DFT results

Compound	Case	Theory	Remark	Electron affinity (EA) [eV]
ZrSSe	free-standing 2D crystal	DFT (r2SCAN)	doubtful	5.12